Crystal; Case; Functional; Remark; Result
α-quartz SiO2; Au_Si defect, charge +1, spin 1, about C1 symmetry, nucleus: O with 2 Si at 1.59 to 1.63 Å, 4.06 Å from the atom with the most spin; PBEsol on HSE06 geometries; -; "isotropic ¹⁷O hyperfine coupling a -1.05 MHz; axial ¹⁷O hyperfine coupling b (A∥ = a + 2b) -5.89 MHz; quadrupole coupling eQVzz/h of ¹⁷O -4.34 MHz; net spin on the atom (in its Voronoi cell) 0.071 electrons"
one In atom on free-standing monolayer 1H-MoSe2 with O in place of one Se of the upper face; -; r²SCAN+rVV10; not checked against measurements; "barrier to pass through the sheet from where it lands (from above) 5.25 eV; barrier to pass through the sheet from where it lands (from below) 4.71 eV"